{"compound": "the reaction SiHCl3* → SiCl3* + H* on Si-terminated PtSi(011) (axes b < a < c) precovered with 5.1 F per nm²", "system": "1.58 nm² cell", "method": "harmonic transition-state theory on optB88-vdW//rev-vdW-DF2", "remark": "the same calculation in rev-vdW-DF2 missed its lab check on clean surfaces' barriers; may be too fast, as any rise to the separated fragments isn't counted", "200 °C forward rate constant, log10(k/s⁻¹)": 2.8, "300 °C forward rate constant, log10(k/s⁻¹)": 4.3, "400 °C forward rate constant, log10(k/s⁻¹)": 5.4, "log10 γ (reaction probability per gas-phase collision with the surface, no blocking by the layer, 300 °C)": -8.0}